First-principles data

| crystal | space group | method | volume [Å³ per atom] |
|---|---|---|---|
| MgCdHg₂Te₄ | Pmm2, #25 | r2SCAN | 35 |
| BaAuBiSe₃ | P2₁/m, #11 | r2SCAN | 29 |